Simulation summary

At the DFT-r2SCAN level, an O atom (bonded to 1 Ga and 3 Zn; 3.18 Å from the defect) at an O vacancy holding one H (charge -1; as H on metal; the missing O was bonded to 2 Ga and 2 Zn; nearest metals Ga at 1.1 Å, Ga at 1.7 Å, Zn at 2.3 Å, Zn at 2.4 Å and Zn at 3.5 Å) in amorphous Ga-Zn-O with Ga:Zn = 1:1 (remark: not checked against measurements; a learned potential made the glass; metals trap two of the electrons; without the cell's charged background, about 0.2 eV higher per unit of positive charge; with the core hole its sign may differ) shows an initial-state ΔBE(O 1s) vs. the O mean in the defect-free film of 0.17 eV and an initial-state chemical shift of the O 1s XPS binding energy from the same atom's defect-free value of -0.21 eV.
At the DFT-r2SCAN level, an O atom (bonded to 1 In, 1 Ga and 1 Zn; 3.57 Å from the defect) at interstitial H (charge +1; as a hydroxyl; nearest metals In at 2.7 Å, In at 2.8 Å, Zn at 2.9 Å, Zn at 2.9 Å and Ga at 3.1 Å) in amorphous indium gallium zinc oxide with an atomic ratio of In:Ga:Zn = 1:1:2 (remark: not checked against measurements; a learned potential made the glass; without the cell's charged background, about 0.2 eV higher per unit of positive charge; with the core hole its sign may differ) shows an initial-state ΔBE(O 1s) vs. the O mean in the defect-free film of 0.28 eV and an initial-state chemical shift of the O 1s XPS binding energy from the same atom's defect-free value of 0.05 eV.
At the DFT-r2SCAN level, an O atom (bonded to 1 In and 2 Ga; 3.31 Å from the defect) at an O vacancy with one H 2.8 Å away (charge -1; as H on metal; the missing O was bonded to 3 Ga; the metals nearest to the vacant site are Ga at 1.5 Å, Ga at 1.7 Å, Ga at 2.2 Å, Ga at 3.2 Å and Ga at 3.3 Å) in amorphous In-Ga-O with In:Ga = 1:5 (remark: not checked against measurements; a learned potential made the glass; metals trap two of the electrons, and in HSE06 such forms are almost never as stable as charge +1; without the cell's charged background, about 0.2 eV higher per unit of positive charge; with the core hole its sign may differ) shows an initial-state ΔBE(O 1s) vs. the O mean in the defect-free film of 0.25 eV and an initial-state chemical shift of the O 1s XPS binding energy from the same atom's defect-free value of -0.04 eV.
At the DFT-r2SCAN level, an O atom (bonded to 4 Ga; 3.67 Å from the defect) at interstitial H (charge -1; as a hydroxyl; nearest metals Ga at 2.4 Å, Ga at 2.5 Å, Ga at 2.7 Å, Ga at 3.3 Å and Ga at 3.3 Å) in am-Ga₂O₃ (remark: not checked against measurements; a learned potential made the glass; metals trap two of the electrons; includes a lasting rearrangement of the glass; without the cell's charged background, about 0.2 eV higher per unit of positive charge; with the core hole its sign may differ) shows an initial-state ΔBE(O 1s) vs. the O mean in the defect-free film of 0.07 eV and an initial-state chemical shift of the O 1s XPS binding energy from the same atom's defect-free value of -0.23 eV.
At the DFT-r2SCAN level, an O atom (of a hydroxyl; neighbours Ga at 1.98 Å (which has 4 O), In at 2.17 Å (6 O); H at 0.978 Å; 0.98 Å from the defect) at interstitial H (charge -1; as a hydroxyl; nearest metals Ga at 2.4 Å, In at 2.5 Å, In at 2.8 Å, In at 3.0 Å and In at 3.6 Å) in amorphous indium gallium zinc oxide with an atomic ratio of In:Ga:Zn = 3:2:1 (remark: not checked against measurements; a learned potential made the glass; it may ionize in a larger cell; metals trap two of the electrons, and in HSE06 such forms are almost never as stable as charge +1; without the cell's charged background, about 0.2 eV higher per unit of positive charge; with the core hole its sign may differ) shows an initial-state ΔBE(O 1s) vs. the O mean in the defect-free film of 1.39 eV and an initial-state chemical shift of the O 1s XPS binding energy from the same atom's defect-free value of 1.37 eV.
According to DFT-r2SCAN, an O atom (bonded to 2 In and 1 Ga; 3.76 Å from the defect) at interstitial H (charge +1; as a hydroxyl; nearest metals Ga at 2.4 Å, In at 2.8 Å, Ga at 2.8 Å, In at 3.0 Å and Ga at 3.1 Å) in amorphous In-Ga-O with In:Ga = 1:2 (remark: not checked against measurements; a learned potential made the glass; without the cell's charged background, about 0.2 eV higher per unit of positive charge; with the core hole its sign may differ) has an initial-state ΔBE(O 1s) vs. the O mean in the defect-free film of 0.18 eV and an initial-state chemical shift of the O 1s XPS binding energy from the same atom's defect-free value of 0.22 eV.
According to DFT-r2SCAN, an O atom (bonded to 3 In; 3.11 Å from the defect) at an O vacancy holding two H (charge +2; as one H on metal and a hydroxyl; the missing O was bonded to 2 In and 1 Ga; nearest metals Ga at 1.9 Å, In at 2.2 Å, In at 2.2 Å, In at 3.4 Å and In at 3.7 Å) in amorphous In-Ga-O with In:Ga = 2:1 (remark: not checked against measurements; a learned potential made the glass; without the cell's charged background, about 0.2 eV higher per unit of positive charge; with the core hole its sign may differ) has an initial-state ΔBE(O 1s) vs. the O mean in the defect-free film of -0.19 eV and an initial-state chemical shift of the O 1s XPS binding energy from the same atom's defect-free value of 0.21 eV.
According to DFT-r2SCAN, an O atom (bonded to 1 Ga and 3 Zn; 3.86 Å from the defect) at interstitial H (charge -1; as a hydroxyl; nearest metals Zn at 2.3 Å, Zn at 2.3 Å, Zn at 2.4 Å, Zn at 2.4 Å and Zn at 2.5 Å) in amorphous Ga-Zn-O with Ga:Zn = 1:5 (remark: not checked against measurements; a learned potential made the glass; it may ionize in a larger cell; metals trap two of the electrons, and in HSE06 such forms are almost never as stable as charge +1; includes a lasting rearrangement of the glass; without the cell's charged background, about 0.2 eV higher per unit of positive charge; with the core hole its sign may differ) has an initial-state ΔBE(O 1s) vs. the O mean in the defect-free film of -0.26 eV and an initial-state chemical shift of the O 1s XPS binding energy from the same atom's defect-free value of -0.23 eV.
According to DFT-r2SCAN, an O atom (bonded to 4 In; 2.91 Å from the defect) at interstitial H (charge -1; as a hydroxyl; nearest metals In at 2.6 Å, In at 2.7 Å, In at 2.7 Å, In at 2.8 Å and In at 2.9 Å) in amorphous In2O3 (remark: not checked against measurements; a learned potential made the glass; it may ionize in a larger cell; metals trap two of the electrons, and in HSE06 such forms are almost never as stable as charge +1; includes a lasting rearrangement of the glass; without the cell's charged background, about 0.2 eV higher per unit of positive charge; with the core hole its sign may differ) has an initial-state ΔBE(O 1s) vs. the O mean in the defect-free film of 0.66 eV and an initial-state chemical shift of the O 1s XPS binding energy from the same atom's defect-free value of -0.07 eV.
At the DFT-r2SCAN level, an O atom (bonded to 2 Ga and 1 Zn; 3.29 Å from the defect) at interstitial H (charge -1; as H on metal; nearest metals Ga at 1.6 Å, Zn at 1.8 Å, Ga at 2.8 Å, Ga at 2.9 Å and Ga at 3.0 Å) in amorphous indium gallium zinc oxide with an atomic ratio of In:Ga:Zn = 1:4:1 (remark: not checked against measurements; a learned potential made the glass; usually not the lowest form at this charge; without the cell's charged background, about 0.2 eV higher per unit of positive charge; with the core hole its sign may differ) shows an initial-state ΔBE(O 1s) vs. the O mean in the defect-free film of -0.97 eV and an initial-state chemical shift of the O 1s XPS binding energy from the same atom's defect-free value of -0.43 eV.
According to DFT-r2SCAN, an O atom (bonded to 2 In and 1 Zn; 3.75 Å from the defect) at an O vacancy with one H 3.4 Å away (charge -1; as H on metal; the missing O was bonded to 1 In, 1 Ga and 2 Zn; the metals nearest to the vacant site are In at 1.4 Å, In at 2.1 Å, In at 2.1 Å, Zn at 3.0 Å and Ga at 3.4 Å) in amorphous In-Ga-Zn oxide (In:Ga:Zn = 4:2:3) (remark: not checked against measurements; a learned potential made the glass; metals trap two of the electrons, and in HSE06 such forms are almost never as stable as charge +1; without the cell's charged background, about 0.2 eV higher per unit of positive charge; with the core hole its sign may differ) has an initial-state ΔBE(O 1s) vs. the O mean in the defect-free film of -1.08 eV and an initial-state chemical shift of the O 1s XPS binding energy from the same atom's defect-free value of -0.12 eV.
According to DFT-r2SCAN, an O atom (bonded to 2 In and 1 Zn; 3.29 Å from the defect) at an O vacancy with one H 3.9 Å away (charge +1; as H on metal; the missing O was bonded to 1 In and 3 Zn; the metals nearest to the vacant site are Zn at 2.0 Å, Zn at 2.1 Å, Zn at 2.4 Å, In at 2.5 Å and In at 3.0 Å) in amorphous indium gallium zinc oxide with an atomic ratio of In:Ga:Zn = 3:1:1 (remark: not checked against measurements; a learned potential made the glass; without the cell's charged background, about 0.2 eV higher per unit of positive charge; with the core hole its sign may differ) has an initial-state ΔBE(O 1s) vs. the O mean in the defect-free film of 0.11 eV and an initial-state chemical shift of the O 1s XPS binding energy from the same atom's defect-free value of 0.29 eV.
At the DFT-r2SCAN level, an O atom (bonded to 3 Ga; 3.01 Å from the defect) at an O vacancy (charge 0; the missing O was bonded to 1 In and 2 Ga; nearest metals Ga at 1.5 Å, In at 1.6 Å, Ga at 2.6 Å, Ga at 3.3 Å and In at 3.4 Å) in amorphous In-Ga-O with In:Ga = 1:1 (remark: not checked against measurements; a learned potential made the glass; with the core hole its sign may differ) shows an initial-state ΔBE(O 1s) vs. the O mean in the defect-free film of 0.39 eV and an initial-state chemical shift of the O 1s XPS binding energy from the same atom's defect-free value of 0.19 eV.
According to DFT-r2SCAN, an O atom (bonded to 3 Ga; 3.64 Å from the defect) at an O vacancy (charge 0; the missing O was bonded to 3 Ga; nearest metals Ga at 1.6 Å, Ga at 1.7 Å, Ga at 2.3 Å, Ga at 3.2 Å and Ga at 3.3 Å) in amorphous Ga-Zn-O with Ga:Zn = 5:1 (remark: not checked against measurements; a learned potential made the glass; includes a lasting rearrangement of the glass; with the core hole its sign may differ) has an initial-state ΔBE(O 1s) vs. the O mean in the defect-free film of 0.53 eV and an initial-state chemical shift of the O 1s XPS binding energy from the same atom's defect-free value of -0.06 eV.
At the DFT-r2SCAN level, an O atom (bonded to 3 In; 3.57 Å from the defect) at an O vacancy (charge 0; the missing O was bonded to 2 In and 1 Ga; nearest metals Ga at 1.5 Å, In at 1.7 Å, In at 2.5 Å, Ga at 2.8 Å and Zn at 3.1 Å) in amorphous indium gallium zinc oxide with an atomic ratio of In:Ga:Zn = 2:3:1 (remark: not checked against measurements; a learned potential made the glass; with the core hole its sign may differ) shows an initial-state ΔBE(O 1s) vs. the O mean in the defect-free film of -0.68 eV and an initial-state chemical shift of the O 1s XPS binding energy from the same atom's defect-free value of -0.28 eV.
According to DFT-r2SCAN, an O atom (bonded to 3 In; 3.48 Å from the defect) at an O vacancy holding one H (charge -1; as H on metal; the missing O was bonded to 1 In, 1 Ga and 1 Zn; nearest metals Ga at 1.5 Å, In at 1.9 Å, Zn at 2.4 Å, Ga at 3.4 Å and Ga at 3.6 Å) in amorphous indium gallium zinc oxide with an atomic ratio of In:Ga:Zn = 2:1:1 (remark: not checked against measurements; a learned potential made the glass; it may ionize in a larger cell; metals trap two of the electrons, and in HSE06 such forms are almost never as stable as charge +1; without the cell's charged background, about 0.2 eV higher per unit of positive charge; with the core hole its sign may differ) has an initial-state ΔBE(O 1s) vs. the O mean in the defect-free film of -0.64 eV and an initial-state chemical shift of the O 1s XPS binding energy from the same atom's defect-free value of -0.12 eV.
According to DFT-r2SCAN, an O atom (bonded to 1 In and 3 Zn; 3.08 Å from the defect) at interstitial H (charge -1; as a hydroxyl; nearest metals Zn at 2.3 Å, Zn at 2.3 Å, Zn at 2.5 Å, Zn at 2.6 Å and Zn at 2.8 Å) in amorphous indium gallium zinc oxide with an atomic ratio of In:Ga:Zn = 2:1:3 (remark: not checked against measurements; a learned potential made the glass; metals trap two of the electrons, and in HSE06 such forms are almost never as stable as charge +1; includes a lasting rearrangement of the glass; without the cell's charged background, about 0.2 eV higher per unit of positive charge; with the core hole its sign may differ) has an initial-state ΔBE(O 1s) vs. the O mean in the defect-free film of 0.31 eV and an initial-state chemical shift of the O 1s XPS binding energy from the same atom's defect-free value of -0.20 eV.
According to DFT-r2SCAN, an O atom (bonded to 3 Ga; 3.00 Å from the defect) at an O vacancy holding one H (charge +1; as H on metal; the missing O was bonded to 2 Ga and 1 Zn; nearest metals Ga at 1.7 Å, Zn at 1.8 Å, Ga at 3.0 Å, Zn at 3.3 Å and Ga at 3.5 Å) in amorphous Ga-Zn-O with Ga:Zn = 2:1 (remark: not checked against measurements; a learned potential made the glass; without the cell's charged background, about 0.2 eV higher per unit of positive charge; with the core hole its sign may differ) has an initial-state ΔBE(O 1s) vs. the O mean in the defect-free film of -0.16 eV and an initial-state chemical shift of the O 1s XPS binding energy from the same atom's defect-free value of 0.01 eV.
According to DFT-r2SCAN, an O atom (bonded to 2 In and 2 Zn; 2.94 Å from the defect) at an O vacancy (charge +2; the missing O was bonded to 2 In and 2 Zn; nearest metals In at 2.2 Å, Zn at 2.2 Å, In at 2.3 Å, Zn at 2.8 Å and Zn at 3.4 Å) in amorphous In-Zn-O with In:Zn = 1:2 (remark: not checked against measurements; a learned potential made the glass; without the cell's charged background, about 0.2 eV higher per unit of positive charge; with the core hole its sign may differ) has an initial-state ΔBE(O 1s) vs. the O mean in the defect-free film of 0.62 eV and an initial-state chemical shift of the O 1s XPS binding energy from the same atom's defect-free value of 0.41 eV.
At the DFT-r2SCAN level, an O atom (bonded to 2 In and 2 Zn; 3.97 Å from the defect) at an O vacancy holding two H (charge 0; as two H on metals; the missing O was bonded to 3 In; nearest metals In at 1.9 Å, In at 2.3 Å, In at 2.4 Å, Zn at 3.2 Å and Zn at 3.3 Å) in amorphous In-Zn-O with In:Zn = 1:1 (remark: not checked against measurements; a learned potential made the glass; includes a lasting rearrangement of the glass; with the core hole its sign may differ) shows an initial-state ΔBE(O 1s) vs. the O mean in the defect-free film of -0.24 eV and an initial-state chemical shift of the O 1s XPS binding energy from the same atom's defect-free value of 0.32 eV.
At the DFT-r2SCAN level, an O atom (bonded to 3 In and 1 Zn; 3.91 Å from the defect) at an O vacancy holding one H (charge +1; as H on metal; the missing O was bonded to 4 In; nearest metals In at 2.0 Å, In at 2.4 Å, In at 2.4 Å, In at 2.9 Å and In at 3.4 Å) in amorphous In-Zn-O with In:Zn = 5:1 (remark: not checked against measurements; a learned potential made the glass; without the cell's charged background, about 0.2 eV higher per unit of positive charge; with the core hole its sign may differ) shows an initial-state ΔBE(O 1s) vs. the O mean in the defect-free film of 0.06 eV and an initial-state chemical shift of the O 1s XPS binding energy from the same atom's defect-free value of 0.21 eV.
According to DFT-r2SCAN, an O atom (bonded to 4 In; 3.24 Å from the defect) at an O vacancy (charge 0; the missing O was bonded to 4 In; nearest metals In at 1.7 Å, In at 2.0 Å, In at 2.5 Å, In at 2.9 Å and Zn at 3.7 Å) in amorphous indium gallium zinc oxide with an atomic ratio of In:Ga:Zn = 10:1:1 (remark: not checked against measurements; a learned potential made the glass; with the core hole its sign may differ) has an initial-state ΔBE(O 1s) vs. the O mean in the defect-free film of -0.37 eV and an initial-state chemical shift of the O 1s XPS binding energy from the same atom's defect-free value of 0.11 eV.
According to DFT-r2SCAN, an O atom (bonded to 2 In and 2 Zn; 3.29 Å from the defect) at an O vacancy with one H 4.2 Å away (charge -1; as H on metal; the missing O was bonded to 1 In and 3 Zn; the metals nearest to the vacant site are Ga at 1.5 Å, In at 1.8 Å, Zn at 2.5 Å, Zn at 2.6 Å and Zn at 3.3 Å) in amorphous indium gallium zinc oxide with an atomic ratio of In:Ga:Zn = 1:1:4 (remark: not checked against measurements; a learned potential made the glass; metals trap two of the electrons, and in HSE06 such forms are almost never as stable as charge +1; without the cell's charged background, about 0.2 eV higher per unit of positive charge; with the core hole its sign may differ) has an initial-state ΔBE(O 1s) vs. the O mean in the defect-free film of -0.12 eV and an initial-state chemical shift of the O 1s XPS binding energy from the same atom's defect-free value of -0.15 eV.
At the DFT-r2SCAN level, an O atom (bonded to 2 Ga and 1 Zn; to 2 Ga and 2 Zn without the defect; 2.67 Å from the defect) at an O vacancy holding two H (charge 0; as two H on metals; the missing O was bonded to 2 Ga and 1 Zn; nearest metals Ga at 1.7 Å, Zn at 2.6 Å, Ga at 2.6 Å, Ga at 3.1 Å and Ga at 3.1 Å) in amorphous In-Ga-Zn oxide (In:Ga:Zn = 1:2:1) (remark: not checked against measurements; a learned potential made the glass; includes a lasting rearrangement of the glass; with the core hole its sign may differ) shows an initial-state ΔBE(O 1s) vs. the O mean in the defect-free film of -0.35 eV and an initial-state chemical shift of the O 1s XPS binding energy from the same atom's defect-free value of -0.51 eV.
At the DFT-r2SCAN level, an O atom (bonded to 1 In, 1 Ga and 1 Zn; 2.56 Å from the defect) at interstitial H (charge -1; as a hydroxyl; nearest metals Zn at 2.5 Å, Zn at 2.6 Å, In at 2.7 Å, In at 2.8 Å and In at 3.1 Å) in amorphous indium gallium zinc oxide with an atomic ratio of In:Ga:Zn = 1:3:6 (remark: not checked against measurements; a learned potential made the glass; metals trap two of the electrons, and in HSE06 such forms are almost never as stable as charge +1; without the cell's charged background, about 0.2 eV higher per unit of positive charge; with the core hole its sign may differ) shows an initial-state ΔBE(O 1s) vs. the O mean in the defect-free film of -0.20 eV and an initial-state chemical shift of the O 1s XPS binding energy from the same atom's defect-free value of -0.45 eV.
According to DFT-r2SCAN, an O atom (bonded to 3 In; to 3 In and 1 Zn without the defect; 2.94 Å from the defect) at an O vacancy with one H 2.7 Å away (charge -1; as H on metal; the missing O was bonded to 1 In and 2 Zn; the metals nearest to the vacant site are Zn at 1.2 Å, Zn at 1.8 Å, In at 2.3 Å, Ga at 2.9 Å and Ga at 2.9 Å) in am-InGaZnO₄ (remark: not checked against measurements; a learned potential made the glass; metals trap two of the electrons, and in HSE06 such forms are almost never as stable as charge +1; without the cell's charged background, about 0.2 eV higher per unit of positive charge; with the core hole its sign may differ) has an initial-state ΔBE(O 1s) vs. the O mean in the defect-free film of -0.37 eV and an initial-state chemical shift of the O 1s XPS binding energy from the same atom's defect-free value of -0.05 eV.
According to DFT-r2SCAN, an O atom (bonded to 2 In, 1 Ga and 1 Zn; 3.18 Å from the defect) at interstitial H (charge -1; as H on metal; nearest metals Zn at 1.7 Å, Ga at 2.0 Å, Zn at 2.0 Å, Ga at 3.1 Å and Zn at 3.2 Å) in amorphous indium gallium zinc oxide with an atomic ratio of In:Ga:Zn = 2:1:2 (remark: not checked against measurements; a learned potential made the glass; usually not the lowest form at this charge; without the cell's charged background, about 0.2 eV higher per unit of positive charge; with the core hole its sign may differ) has an initial-state ΔBE(O 1s) vs. the O mean in the defect-free film of -0.42 eV and an initial-state chemical shift of the O 1s XPS binding energy from the same atom's defect-free value of 0.05 eV.
At the DFT-r2SCAN level, an O atom (bonded to 2 Ga and 2 Zn; 2.74 Å from the defect) at an O vacancy holding two H (charge +2; as one H on metal and a hydroxyl; the missing O was bonded to 2 Ga and 1 Zn; nearest metals Ga at 1.9 Å, Ga at 1.9 Å, Ga at 2.9 Å, Zn at 3.0 Å and Zn at 3.3 Å) in amorphous Ga-Zn oxide (Ga:Zn = 1:2) (remark: not checked against measurements; a learned potential made the glass; without the cell's charged background, about 0.2 eV higher per unit of positive charge; with the core hole its sign may differ) shows an initial-state ΔBE(O 1s) vs. the O mean in the defect-free film of -0.04 eV and an initial-state chemical shift of the O 1s XPS binding energy from the same atom's defect-free value of 0.05 eV.
According to DFT-r2SCAN, an O atom (bonded to 2 In and 2 Zn; 3.01 Å from the defect) at an O vacancy (charge 0; the missing O was bonded to 1 In and 3 Zn; nearest metals Zn at 1.6 Å, Zn at 1.8 Å, Zn at 1.8 Å, In at 2.6 Å and Zn at 3.1 Å) in amorphous In-Zn-O with In:Zn = 1:3 (remark: not checked against measurements; a learned potential made the glass; with the core hole its sign may differ) has an initial-state ΔBE(O 1s) vs. the O mean in the defect-free film of 0.22 eV and an initial-state chemical shift of the O 1s XPS binding energy from the same atom's defect-free value of -0.09 eV.
According to DFT-r2SCAN, an O atom (bonded to 4 Zn; 3.34 Å from the defect) at an O vacancy (charge 0; the missing O was bonded to 1 In and 3 Zn; nearest metals Zn at 1.7 Å, In at 1.8 Å, Zn at 2.1 Å, Zn at 2.2 Å and Zn at 3.2 Å) in amorphous In-Zn-O with In:Zn = 1:5 (remark: not checked against measurements; a learned potential made the glass; includes a lasting rearrangement of the glass; with the core hole its sign may differ) has an initial-state ΔBE(O 1s) vs. the O mean in the defect-free film of 0.25 eV and an initial-state chemical shift of the O 1s XPS binding energy from the same atom's defect-free value of 0.32 eV.
According to DFT-r2SCAN, an O atom (bonded to 4 In; 2.88 Å from the defect) at an O vacancy holding one H (charge -1; as H on metal; the missing O was bonded to 2 In and 2 Zn; nearest metals Zn at 1.8 Å, In at 1.8 Å, Zn at 2.3 Å, In at 2.3 Å and Zn at 3.3 Å) in amorphous In-Zn-O with In:Zn = 2:1 (remark: not checked against measurements; a learned potential made the glass; the structure isn't a minimum in HSE06; it may ionize in a larger cell; metals trap two of the electrons, and in HSE06 such forms are almost never as stable as charge +1; without the cell's charged background, about 0.2 eV higher per unit of positive charge; with the core hole its sign may differ) has an initial-state ΔBE(O 1s) vs. the O mean in the defect-free film of 0.17 eV and an initial-state chemical shift of the O 1s XPS binding energy from the same atom's defect-free value of 0.07 eV.